PET-OMat-S (machine-learned potential) gives FeCo10Ni (space group Pmm2) (at 10 GPa) a volume of 9.8 Å³ per atom.

PBEsol predicts that KInO2 (space group R-3m) has a density of 5.342 g/cm³, a mean distance to the nearest neighbour of 2.344 Å, a lattice constant a of 3.315 Å, a lattice constant c of 18.21 Å and a mean distance from the In site to its 6 nearest neighbours of 2.228 Å.

PBEsol gives Ag6ZnGa (space group P-6m2) (at 9 GPa) a reflectance at 589 nm of 82.23 %, a refractive index at 589 nm of 0.891, an extinction coefficient at 589 nm of 4.060 and an extinction coefficient at 193 nm of 1.553.

TM gives BaAuLiGe2 (space group I-4m2) a volume of 21.6 Å³ per atom.

GW (G0W0@PBE) predicts that SrCa2Tl4O9 (space group R32) has a calculated band gap of 0.91 eV.

HSE06 predicts that Zr2RhCu3Al2 (space group P3m1) has a formation energy of -0.55 eV per atom.

PBEsol gives ScTiNi2 (space group P4/mmm) a lattice constant a of 3.020 Å, a lattice constant c of 6.264 Å, a density of 6.112 g/cm³ and a mean distance to the nearest neighbour of 2.588 Å.

HSE06 predicts that Mg4CdBeS6 (space group P2/m) has a calculated smallest direct gap of 3.114 eV and a hole mass (harmonic mean over directions) of 0.653 m_e.

optB88-vdW predicts that AgAuS (space group Ima2) (P1 order with 50% unlike pairs) (remark: doubtful: it includes the strain energy of another functional's geometry) has a formation energy of 0.01 eV per atom.

SevenNet-l3i5 (machine-learned potential) predicts that BaLaTi2N5 (space group P4/mmm) (remark: without LO-TO splitting) has a highest zone-center phonon frequency of 731 cm⁻¹.

r2SCAN+rVV10 gives Co4PtNi (space group P-6m2) a net magnetic moment of 1.40 μB per atom.

WC gives MnNi2Li (space group Fm-3m) (on the lattice of MnPd2Li) a net magnetic moment of 1.13 μB per atom.